| formula | space group | system | theory | remark | result |
|---|---|---|---|---|---|
| Au9Si2O8(NO3) | P1 | - | r²SCAN | - | calculated E_gap 0.00 eV |
| MgSbO2Cl | P21/m | - | r2SCAN+rVV10, averaged at 300 K | - | average hole effective mass 1.15 m_e |
| 10H-SiC | P3m1 | Li interstitial | r2SCAN, against HSE06's band edges | - | defect donor level below the conduction band edge 0.07 eV; depth of the defect's deepest level from the nearer band edge 0.07 eV |
| ZnIn2GeN4 | I-42m | - | r²SCAN | no self-trapped carrier was found | hole self-trapping energy 0.00 eV |
| ScCoC2 | P4/nmm | - | r²SCAN | - | magnetic moment per atom 0.00 μB/atom |
| Sc6Ir2O | P21/c | - | r²SCAN | - | surface energy γ of the lowest-energy face in its most stable termination 1.29 J m⁻²; work function ϕ of the energetically favoured termination of the easiest-to-form crystal face 2.84 eV |
| ordered CaZr0.125Ti0.875O3 | I4/m | - | HSE | - | calculated energy gap including spin-orbit interaction 3.98 eV; D_calc 4.13 g cm⁻³; E_compound − E_competing phases 31 meV atom⁻¹ |
| PbAuO2 | P-1 | - | vdW-DF-cx | - | formation enthalpy -0.65 eV per atom |
| YNi4Zn8 | I4/mmm | (110) surface, no spin | r²SCAN | - | E_vac − EF 4.24 eV |
| MnFeSn4 | I422 | - | r²SCAN | - | D_calc 8.10 g cm⁻³; E_compound − E_competing phases 88 meV atom⁻¹; cohesive energy Ec 3.42 eV per atom; N(EF) 0.46 per eV per atom |
| Y2MoTe3O12 | Pnma | - | r2SCAN+rVV10 | - | modulus of rigidity (G) 43 GPa; tensile modulus 107 GPa |
| Mg8Hg3BeSe12 | P1 | (1 0 -1)-oriented surface | r²SCAN | - | surface energy per unit area 0.39 J m⁻² |